- monoclinic Tb$_2$(CN$_2$)$_3$ (C2/m, #12): DFT-HSE06 (remark: 4f levels left out) calculated VBM–CBM gap 3.54 eV
- As16S17 (P1): DD-r2SCANH with spin-orbit coupling calculated VBM–CBM gap 2.99 eV
- monoclinic VP$_2$O$_7$ (C2/c, #15): r2SCAN+U (remark: the magnetic order is undecided) maximum local magnetic moment 0.72 Bohr magnetons, net magnetization 0.00 T, energy of the lowest non-ferromagnetic order relative to the ferromagnetic state 0.0 meV per magnetic atom
- rhombohedral HgCd$_2$O$_3$ (R$\bar{3}$m, #166): Boltzmann equation in r2SCAN fraction of the phonon thermal conductivity carried by interband tunneling at 300 K (r2SCAN BTE) 4.97 %, lattice thermal conductivity anisotropy ratio κ$_{max}$/κ$_{min}$ at 300 K (BTE, r2SCAN) 1.36, smallest eigenvalue of the κ$_L$ tensor at 300 K (r2SCAN-BTE) 5.12 W m⁻¹ K⁻¹, mean fractional phonon linewidth ⟨Γ/ω⟩ at T = 300 K from r²SCAN 4.4 %, average lattice thermal conductivity at 300 K (r2SCAN) 5.74 W m⁻¹ K⁻¹
- Ga4SnSb2Se (I-42m): Boltzmann equation in r2SCAN+rVV10 fraction of the phonon thermal conductivity carried by interband tunneling at 300 K (r2SCAN BTE) 1.00 %, lattice thermal conductivity anisotropy ratio κ$_{max}$/κ$_{min}$ at 300 K (BTE, r2SCAN) 1.21, smallest eigenvalue of the κ$_L$ tensor at 300 K (r2SCAN-BTE) 9.67 W m⁻¹ K⁻¹, ⟨Γ/ω⟩ (phonon BTE, r2SCAN, 300 K) 0.80 %, lattice thermal conductivity (κ$_{xx}$ + κ$_{yy}$ + κ$_{zz}$)/3 at 300 K (r2SCAN, BTE) 11.00 W m⁻¹ K⁻¹
- rhombohedral Ti$_2$Cr$_2$C$_3$ (R$\bar{3}$m, #166): DFT-r2SCAN volume 10.5 Å³ per atom
- tetragonal BaTlPb$_2$ (P4/mmm, #123): DFT-r2SCAN ρ$_{calc}$ 9.42 g/cc, energy relative to competing phases 72 meV atom⁻¹, cohesive energy per atom 2.85 eV/atom, DOS at the Fermi level 0.63 per eV per atom
- Tm6Ni2Sn (Immm), wavelength: 430, thickness: 10: r2SCAN, from the optical spectrum intraband plasma frequency 1.59 eV
- SrTiSi2O7 (Cmcm): DFT-r2SCAN r2SCAN Boltzmann-transport lattice thermal conductivity κ$_l$ along the best-conducting direction at 300 K 5.32 W m⁻¹ K⁻¹
- trigonal ErCrTeO$_6$ (P$\bar{3}$1c, #163), temperature: 300, mass of: Er, mass: 88.9: Boltzmann equation in r2SCAN+U, with Er's mass set to 88.9 (remark: without scattering by spins) κ$_{ph}$ along b (300 K, Peierls–Boltzmann equation, r²SCAN+U, mass substitution on one element) 14.82 W m⁻¹ K⁻¹, lattice thermal conductivity along the c axis at 300 K (BTE, r2SCAN+U, one element's mass altered) 10.25 W m⁻¹ K⁻¹
- rhombohedral ScGa(BO$_3$)$_2$ (R$\bar{3}$, #148): DFT-r2SCAN G-modulus 100 GPa, E 257 GPa
- TiSn3O8 (Immm): r2SCAN+rVV10 K$_0$ 219 GPa
- tetragonal Ag$_2$BeSiTe$_4$ (I$\bar{4}$, #82): DFT-HSE06 calculated minimum direct band gap 1.86 eV
- xenotime-type LuAsO$_4$: DFT-r2SCAN E$_f$ -2.58 eV/atom
- hexagonal LuGaO$_3$ (P6$_3$cm, #185): r2SCANh total (electronic + ionic) dielectric constant 11.8
- L10 PdAu (P4/mmm), (110) surface: DFT-r2SCAN γ$_{surf}$ 1.47 J/m^2
- orthorhombic CdIn$_2$GeN$_4$ (Pmn2$_1$, #31): DFT-HSE06 calculated minimum direct band gap 1.39 eV
- tetragonal ZnInGaS$_4$ (I$\bar{4}$, #82): DFT-r2SCAN G-modulus 25 GPa, E 62 GPa
- orthorhombic Ba$_2$Rh$_2$Sn (Immm, #71): DFT-r2SCAN calculated VBM–CBM gap 0.00 eV
- tetragonal Fe$_4$Zn$_5$ (I4/mmm, #139): DFT-r2SCAN maximum local magnetic moment 2.80 Bohr magnetons, net magnetization 1.07 T, abs(P(E$_F$)) 30 %, energy of the lowest non-ferromagnetic order relative to the ferromagnetic state 15 meV per magnetic atom
- murdochite-type Ni$_6$MnO$_8$: r2SCAN+U G-modulus 96 GPa, E 245 GPa
- tetragonal MgNiO$_2$ (P4/mmm, #123): r2SCAN+U K$_0$ 189 GPa
- cristobalite-type BAsO$_4$: DFT-HSE06 calculated minimum direct band gap 7.26 eV
- YZnPO (P4/nmm): DFT-HSE06 net spin moment 0.00 Bohr magnetons per atom
- Na3Cu3P2 (R-3m): DFT-r2SCAN G-modulus 22 GPa, E 56 GPa
- alpha-AgSbS2 (C2/c), (102) surface: r2SCAN+rVV10 γ$_{surf}$ 0.43 J/m^2
- monoclinic Ca$_5$Si$_2$N$_6$ (C2/c, #15): Boltzmann equation in r2SCAN fraction of the phonon thermal conductivity carried by interband tunneling at 300 K (r2SCAN BTE) 25.78 %, lattice thermal conductivity anisotropy ratio κ$_{max}$/κ$_{min}$ at 300 K (BTE, r2SCAN) 1.30, smallest eigenvalue of the κ$_L$ tensor at 300 K (r2SCAN-BTE) 2.21 W m⁻¹ K⁻¹, mean fractional phonon linewidth ⟨Γ/ω⟩ at T = 300 K from r²SCAN 2.6 %, lattice thermal conductivity (κ$_{xx}$ + κ$_{yy}$ + κ$_{zz}$)/3 at 300 K (r2SCAN, BTE) 2.44 W m⁻¹ K⁻¹
- tetragonal Ga$_2$GeTe (I$\bar{4}$2d, #122), gap: G0W0, wavelength: 248, thickness: 500: r2SCAN+rVV10 with independent particles and G0W0's gap, where absorption reaches 1 per μm optical absorption edge taken at α = 1 μm⁻¹ 1.28 eV
- orthorhombic TaVO$_5$ (Pnma, #62): DD-r2SCANH with spin-orbit coupling calculated VBM–CBM gap 4.39 eV
- Mg2ZrIn3 (Cmmm): DFT-r2SCAN E$_f$ -0.29 eV/atom
- monoclinic Ca$_2$PtAg (P2$_1$/m, #11): DFT-r2SCAN current spin polarisation (positive for majority spin) 0.00 %, lowest intraband plasma frequency over all polarization directions 3.28 eV, maximum directional plasma frequency ω$_p$,max 4.40 eV, resistivity scaling figure of merit ρ$_0$ × λ 21.3 10⁻¹⁶ Ω m², (ρλ)_min (best transport axis) 17.6 10⁻¹⁶ Ω m², ρλ along the worst axis 31.0 10⁻¹⁶ Ω m²
- tetragonal BeO (P4$_2$/mnm, #136): a fit to the RPA's screening (on r2SCAN's bands) range-separation parameter 1.53 Å⁻¹